| Compound | Space group | Case | Theory | Volume [Å³/atom] |
|---|---|---|---|---|
| rhombohedral NbCaO3 | R-3c, #167 | - | DFT-LDA | 11.9 |
| MoPt3 | P4/mmm | - | EAM (force field) | 15.3 |
| LaYZnAl | Imm2 | - | r2SCAN meta-GGA | 25.3 |
| hexagonal CaCsAt3 | P6_3/mmc, #194 | - | PET-MAD-S 1.6 (machine-learned potential) | 50.5 |
| trigonal Cd3SeTe2 | P-3m1, #164 | - | DFT (PBEsol) | 25.4 |
| rhombohedral Sc2LuN | R-3m, #166 | - | r2SCAN meta-GGA | 19.0 |
| ScGaAl2N4 | Pmm2 | +3% biaxial strain in the (001) plane | PET-OMat-S (machine-learned potential) | 12.1 |
| cubic AlZnCuSc | F-43m, #216 | - | PET-OMAD-S (machine-learned potential) | 15.0 |